## C2CrDy2 [P4_2/mnm]
DFT (PBE) results
remark: 4f levels left out
computed gap between filled and empty bands at the mesh's k-points, which can be wider than the band gap (0 if under 0.1 eV): 0.00 eV

## Fe6HgO8 [Fm-3m]
PBE+U results
computed gap between filled and empty bands at the mesh's k-points, which can be wider than the band gap (0 if under 0.1 eV): 0.00 eV

## PbFeVO5 [C2/m]
r2SCAN meta-GGA results
computed gap between filled and empty bands at the mesh's k-points, which can be wider than the band gap (0 if under 0.1 eV): 1.51 eV

## O8Tl2V3 [P4bm]
r2SCAN meta-GGA results
computed gap between filled and empty bands at the mesh's k-points, which can be wider than the band gap (0 if under 0.1 eV): 1.29 eV

## Ni4PdPr3Si [Imma]
DFT (PBE) results
remark: 4f levels left out
computed gap between filled and empty bands at the mesh's k-points, which can be wider than the band gap (0 if under 0.1 eV): 0.00 eV

## Ca3FeO6Ru [R-3c]
PBE+U results
computed gap between filled and empty bands at the mesh's k-points, which can be wider than the band gap (0 if under 0.1 eV): 0.00 eV

## CaCoO4Sm [Cmc2_1]
r2SCAN meta-GGA results
remark: 4f levels left out
computed gap between filled and empty bands at the mesh's k-points, which can be wider than the band gap (0 if under 0.1 eV): 0.68 eV

## Co2F3O9V4 [C2]
PBE+U results
computed gap between filled and empty bands at the mesh's k-points, which can be wider than the band gap (0 if under 0.1 eV): 1.12 eV